[HSE06] Ga2O3 with an amorphous structure, O vacancy (charge +1; the missing O was bonded to 3 Ga; nearest metals Ga at 1.7 Å, Ga at 2.3 Å, Ga at 3.1 Å, Ga at 3.3 Å and Ga at 3.6 Å) (remark: not checked against measurements; a learned potential made the glass): energy of charge state q minus the mean energy of states q−1 and q+1 (q is never stable when positive) = 0.83 eV
[rev-vdW-DF2] Ag(111) (clean surface), ordered monolayer of the phosphonic acid C12H27O3P (R-PO(OH)2 → RPO3H* + ½ H2, R = dodecyl), 4.63 molecules per nm², 1 per cell (remark: this kind of calculation missed its lab check; such tilts were far too large): inclination of the molecular tails to the surface normal = 38 °